{"formula": "the Σ9 (221)[1-10] symmetric tilt grain boundary in fluorite CoSi2", "xc": "r²SCAN", "shortest Co-Co distance [Å]": 2.78, "shortest Co-Si distance [Å]": 2.17, "shortest Si-Si distance [Å]": 2.36}